- monoclinic ordered PbSnMg₀.₅Cd₀.₅Se₃ (#5): vdW-DF-cx (remark: doubtful: it includes the strain energy of another functional's geometry) mixing energy relative to PbSnCdSe₃ and PbSnMgSe₃ in the Imm2 structure 0.224 meV atom⁻¹